First-principles data

Crystal & System & Theory & Remark & Result \\
\hline
amorphous Ga-Zn oxide (Ga:Zn = 5:1) & Ga atom (bonded to 5 O at 1.88 to 2.07 Å), defect-free, quenched sample 5 & r²SCAN with semicore states & such values missed their lab check; a learned potential made the glass & quadrupole coupling C_Q of ⁷¹Ga 9.6 MHz \\
glassy Ga$_{2}$O$_{3}$ & Ga atom (bonded to 4 O; 3.49 Å from the defect) at interstitial H (charge +1; as a hydroxyl; nearest metals Ga at 2.4 Å, Ga at 2.4 Å, Ga at 2.6 Å, Ga at 2.7 Å and Ga at 3.4 Å) & r2SCAN & such values missed their lab check; a learned potential made the glass & quadrupole coupling C_Q of ⁷¹Ga 26.3 MHz; field-gradient asymmetry η 0.16 \\
a-InGaZnO$_{4}$ (cooling rate 3 K/ps) & Ga atom (bonded to 4 O at 1.84 to 1.92 Å), non-defective cell, melt-quench realization 6 & LAK on r²SCAN geometries & such values missed their lab check; a learned potential made the glass & quadrupole coupling C_Q of ⁷¹Ga 11.6 MHz \\
non-crystalline Ga-Zn oxide of metal composition Ga:Zn = 1:1 & Ga atom (bonded to 5 O; 4.00 Å from the defect) at interstitial H (charge -1; as H on metal; nearest metals Zn at 1.6 Å, Ga at 2.1 Å, Ga at 2.4 Å, Zn at 3.0 Å and Zn at 3.1 Å) & LAK on r²SCAN geometries & such values missed their lab check; a learned potential made the glass; usually not the lowest form at this charge & quadrupole coupling C_Q of ⁷¹Ga -1.9 MHz \\
non-crystalline In-Ga oxide of metal composition In:Ga = 1:5 & Ga atom (bonded to 4 O at 1.80 to 1.94 Å) (the lower in coupling of 2 such), non-defective cell, melt-quench realization 5 & r²SCAN with semicore states & such values missed their lab check; a learned potential made the glass & quadrupole coupling C_Q of ⁷¹Ga 20.4 MHz \\
non-crystalline In-Ga oxide of metal composition In:Ga = 2:1 & Ga atom (neighbours O at 1.86, 1.86 and 1.88 Å; H at 1.56 Å; nearest metal Ga at 3.04 Å; 1.56 Å from the defect) at an O vacancy with one H 2.8 Å away (charge -1; as H on metal; the missing O was bonded to 2 In and 2 Ga; the metals nearest to the vacant site are In at 1.8 Å, Ga at 1.9 Å, In at 2.2 Å, Ga at 2.5 Å and Ga at 3.6 Å) & r2SCAN & such values missed their lab check; a learned potential made the glass; metals trap two of the electrons, and in HSE06 such forms are almost never as stable as charge +1; includes a lasting rearrangement of the glass & quadrupole coupling C_Q of ⁷¹Ga -10.7 MHz; field-gradient asymmetry η 0.79 \\
amorphous 1:3:2 indium-gallium-zinc oxide & Ga atom (with a share of the trapped electrons; neighbours O at 1.84, 1.89 and 1.91 Å; nearest metal In at 2.70 Å; 1.37 Å from the defect) at an O vacancy with one H 3.8 Å away (charge -1; as H on metal; the missing O was bonded to 3 Ga; the metals nearest to the vacant site are Ga at 1.4 Å, In at 2.1 Å, Zn at 2.4 Å, Ga at 3.3 Å and Ga at 3.4 Å) & HSE06 on r²SCAN geometries & such values missed their lab check; a learned potential made the glass; metals trap two of the electrons, and in HSE06 such forms are almost never as stable as charge +1 & quadrupole coupling C_Q of ⁷¹Ga 15.0 MHz; field-gradient asymmetry η 0.80 \\
amorphous 1:4:1 indium-gallium-zinc oxide & Ga atom (bonded to 4 O and 1 H; to 5 O without the defect; 1.82 Å from the defect) at an O vacancy holding one H (charge -1; as H on metal; the missing O was bonded to 1 In, 1 Ga and 1 Zn; nearest metals Zn at 2.2 Å, Ga at 2.2 Å, In at 2.5 Å, Ga at 2.8 Å and Zn at 3.1 Å) & HSE06 on r²SCAN geometries & such values missed their lab check; a learned potential made the glass; it may ionize in a larger cell; metals trap two of the electrons, and in HSE06 such forms are almost never as stable as charge +1 & quadrupole coupling C_Q of ⁷¹Ga -12.3 MHz \\
non-crystalline In-Ga oxide of metal composition In:Ga = 1:2 & Ga atom (bonded to 4 O; 3.34 Å from the defect) at an O vacancy holding one H (charge -1; as H on metal; the missing O was bonded to 1 In and 3 Ga; nearest metals Ga at 1.4 Å, Ga at 2.0 Å, Ga at 2.3 Å, In at 3.1 Å and Ga at 3.3 Å) & r2SCAN & such values missed their lab check; a learned potential made the glass; metals trap two of the electrons, and in HSE06 such forms are almost never as stable as charge +1 & quadrupole coupling C_Q of ⁷¹Ga 21.1 MHz; field-gradient asymmetry η 0.73 \\
non-crystalline Ga-Zn oxide of metal composition Ga:Zn = 2:1 & Ga atom (bonded to 4 O at 1.82 to 1.88 Å), non-defective cell, melt-quench realization 7 & r²SCAN with semicore states & such values missed their lab check; a learned potential made the glass & quadrupole coupling C_Q of ⁷¹Ga 15.4 MHz \\
amorphous 3:2:1 indium-gallium-zinc oxide & Ga atom (bonded to 4 O at 1.84 to 1.91 Å), non-defective cell, melt-quench realization 6 & r²SCAN with semicore states & such values missed their lab check; a learned potential made the glass & quadrupole coupling C_Q of ⁷¹Ga 20.4 MHz \\
amorphous 1:2:1 indium-gallium-zinc oxide & Ga atom (bonded to 4 O; 3.93 Å from the defect) at interstitial H (charge -1; as a hydroxyl; nearest metals Zn at 2.5 Å, Ga at 2.5 Å, Ga at 2.6 Å, Zn at 2.9 Å and Ga at 3.1 Å) & HSE06 on r²SCAN geometries & such values missed their lab check; a learned potential made the glass; it may ionize in a larger cell; metals trap two of the electrons, and in HSE06 such forms are almost never as stable as charge +1; includes a lasting rearrangement of the glass & quadrupole coupling C_Q of ⁷¹Ga 19.2 MHz \\
amorphous In-Ga-Zn oxide (In:Ga:Zn = 2:3:1) & Ga atom (bonded to 4 O; 3.24 Å from the defect) at an O vacancy holding two H (charge +2; as one H on metal and a hydroxyl; the missing O was bonded to 1 In and 2 Ga; nearest metals Ga at 1.8 Å, In at 2.2 Å, Ga at 2.5 Å, Ga at 3.4 Å and Ga at 3.8 Å) & LAK on r²SCAN geometries & such values missed their lab check; a learned potential made the glass & quadrupole coupling C_Q of ⁷¹Ga 7.2 MHz \\
non-crystalline In-Ga oxide of metal composition In:Ga = 1:1 & Ga atom (bonded to 4 O; to 5 O without the defect; 2.56 Å from the defect) at interstitial H (charge -1; as a hydroxyl; nearest metals Ga at 2.4 Å, In at 2.5 Å, In at 2.6 Å, Ga at 2.6 Å and Ga at 2.8 Å) & HSE06 on r²SCAN geometries & such values missed their lab check; a learned potential made the glass; it may ionize in a larger cell; metals trap two of the electrons, and in HSE06 such forms are almost never as stable as charge +1; includes a lasting rearrangement of the glass; the sign means little, as η is near 1 & quadrupole coupling C_Q of ⁷¹Ga 14.0 MHz \\
amorphous Ga-Zn oxide (Ga:Zn = 1:2) & Ga atom (bonded to 4 O; to 5 O without the defect; 3.92 Å from the defect) at an O vacancy (charge +2; the missing O was bonded to 1 Ga and 2 Zn; nearest metals Zn at 1.9 Å, Ga at 2.2 Å, Zn at 2.6 Å, Ga at 3.2 Å and Ga at 3.9 Å) & r2SCAN & such values missed their lab check; a learned potential made the glass; includes a lasting rearrangement of the glass & quadrupole coupling C_Q of ⁷¹Ga 22.7 MHz; field-gradient asymmetry η 0.42 \\